DFT results

Within r2SCAN, a Zn atom (bonded to 4 O; 2.90 Å from the defect) at interstitial H (charge -1; as H on metal; nearest metals Zn at 1.6 Å, Zn at 1.9 Å, Zn at 2.6 Å, Zn at 2.8 Å and Zn at 2.9 Å) in amorphous In-Ga-Zn oxide (In:Ga:Zn = 1:1:4) (remark: not checked against measurements; a learned potential made the glass; usually not the lowest form at this charge; includes a lasting rearrangement of the glass; without the cell's charged background, about 0.2 eV higher per unit of positive charge; with the core hole its sign may differ) is found to have an initial-state Zn 1s core-level binding energy shift relative to the Zn average in the defect-free film of -0.26 eV and an initial-state Zn 1s core-level binding energy shift relative to the same atom in the defect-free structure of -0.09 eV.

Within r2SCAN, a Zn atom (bonded to 4 O; 2.68 Å from the defect) at interstitial H (charge +1; as a hydroxyl; nearest metals Zn at 2.3 Å, Zn at 2.4 Å, Zn at 2.5 Å, Zn at 2.7 Å and Zn at 2.7 Å) in amorphous Ga-Zn oxide (Ga:Zn = 1:5) (remark: not checked against measurements; a learned potential made the glass; includes a lasting rearrangement of the glass; without the cell's charged background, about 0.2 eV higher per unit of positive charge; with the core hole its sign may differ) is found to have an initial-state Zn 1s core-level binding energy shift relative to the Zn average in the defect-free film of 0.24 eV and an initial-state Zn 1s core-level binding energy shift relative to the same atom in the defect-free structure of 0.07 eV.

Within r2SCAN, a Zn atom (bonded to 3 O; to 4 O without the defect; 2.94 Å from the defect) at interstitial H (charge +1; as a hydroxyl; nearest metals Ga at 2.4 Å, In at 2.7 Å, Zn at 2.9 Å, In at 2.9 Å and Zn at 3.2 Å) in a-InGaZnO4 at a low density of 4.75 g/cm³ (remark: not checked against measurements; a learned potential made the glass; without the cell's charged background, about 0.2 eV higher per unit of positive charge; with the core hole its sign may differ) is found to have an initial-state Zn 1s core-level binding energy shift relative to the Zn average in the defect-free film of 0.39 eV and an initial-state Zn 1s core-level binding energy shift relative to the same atom in the defect-free structure of 0.29 eV.

Within r2SCAN, a Zn atom (bonded to 5 O; 3.76 Å from the defect) at an O vacancy (charge +2; the missing O was bonded to 2 In and 2 Zn; nearest metals In at 1.6 Å, Zn at 2.8 Å, In at 2.8 Å, Zn at 3.2 Å and Zn at 3.2 Å) in amorphous In-Zn oxide (In:Zn = 1:3) (remark: not checked against measurements; a learned potential made the glass; includes a lasting rearrangement of the glass; without the cell's charged background, about 0.2 eV higher per unit of positive charge; with the core hole its sign may differ) is found to have an initial-state Zn 1s core-level binding energy shift relative to the Zn average in the defect-free film of 0.50 eV and an initial-state Zn 1s core-level binding energy shift relative to the same atom in the defect-free structure of 0.26 eV.

A Zn atom (bonded to 4 O; 3.42 Å from the defect) at an O vacancy holding one H (charge +1; as H on metal; the missing O was bonded to 1 Ga and 3 Zn; nearest metals Ga at 1.8 Å, Zn at 1.9 Å, Zn at 2.4 Å, Zn at 3.0 Å and Zn at 3.2 Å) in non-crystalline Ga-Zn oxide of metal composition Ga:Zn = 1:2 was studied in r2SCAN (remark: not checked against measurements; a learned potential made the glass; without the cell's charged background, about 0.2 eV higher per unit of positive charge; with the core hole its sign may differ), where its initial-state Zn 1s core-level binding energy shift relative to the Zn average in the defect-free film equals 0.11 eV and its initial-state Zn 1s core-level binding energy shift relative to the same atom in the defect-free structure equals 0.24 eV.

Within r2SCAN, a Zn atom (bonded to 4 O; 3.01 Å from the defect) at interstitial H (charge +1; as a hydroxyl; nearest metals Zn at 2.6 Å, In at 2.6 Å, In at 2.6 Å, Zn at 3.0 Å and Ga at 3.0 Å) in amorphous 2:1:1 indium-gallium-zinc oxide (remark: not checked against measurements; a learned potential made the glass; without the cell's charged background, about 0.2 eV higher per unit of positive charge; with the core hole its sign may differ) is found to have an initial-state Zn 1s core-level binding energy shift relative to the Zn average in the defect-free film of 0.27 eV and an initial-state Zn 1s core-level binding energy shift relative to the same atom in the defect-free structure of 0.06 eV.

Within r2SCAN, a Zn atom (bonded to 5 O; to 4 O without the defect; 2.50 Å from the defect) at interstitial H (charge -1; as a hydroxyl; nearest metals Ga at 2.3 Å, Zn at 2.5 Å, Zn at 2.8 Å, Zn at 2.9 Å and Zn at 3.0 Å) in amorphous Ga-Zn oxide (Ga:Zn = 1:1) (remark: not checked against measurements; a learned potential made the glass; metals trap two of the electrons, and in HSE06 such forms are almost never as stable as charge +1; includes a lasting rearrangement of the glass; without the cell's charged background, about 0.2 eV higher per unit of positive charge; with the core hole its sign may differ) is found to have an initial-state Zn 1s core-level binding energy shift relative to the Zn average in the defect-free film of -0.13 eV and an initial-state Zn 1s core-level binding energy shift relative to the same atom in the defect-free structure of 0.02 eV.

Within r2SCAN, a Zn atom (bonded to 5 O; to 4 O without the defect; 2.76 Å from the defect) at interstitial H (charge -1; as a hydroxyl; nearest metals Zn at 2.4 Å, Zn at 2.5 Å, Ga at 2.5 Å, Zn at 2.8 Å and In at 3.1 Å) in amorphous In-Ga-Zn oxide (In:Ga:Zn = 1:3:2) (remark: not checked against measurements; a learned potential made the glass; metals trap two of the electrons, and in HSE06 such forms are almost never as stable as charge +1; includes a lasting rearrangement of the glass; without the cell's charged background, about 0.2 eV higher per unit of positive charge; with the core hole its sign may differ) is found to have an initial-state Zn 1s core-level binding energy shift relative to the Zn average in the defect-free film of -0.25 eV and an initial-state Zn 1s core-level binding energy shift relative to the same atom in the defect-free structure of -0.42 eV.

Within r2SCAN, a Zn atom (neighbours O at 1.92, 1.97 and 1.98 Å; H at 1.68 Å; nearest metal Ga at 3.04 Å; 1.68 Å from the defect) at interstitial H (charge -1; as H on metal; nearest metals Zn at 1.7 Å, In at 2.0 Å, In at 2.6 Å, Zn at 3.0 Å and Ga at 3.1 Å) in amorphous In-Ga-Zn oxide (In:Ga:Zn = 1:2:1) (remark: not checked against measurements; a learned potential made the glass; usually not the lowest form at this charge; without the cell's charged background, about 0.2 eV higher per unit of positive charge; with the core hole its sign may differ) is found to have an initial-state Zn 1s core-level binding energy shift relative to the Zn average in the defect-free film of 0.44 eV and an initial-state Zn 1s core-level binding energy shift relative to the same atom in the defect-free structure of 0.44 eV.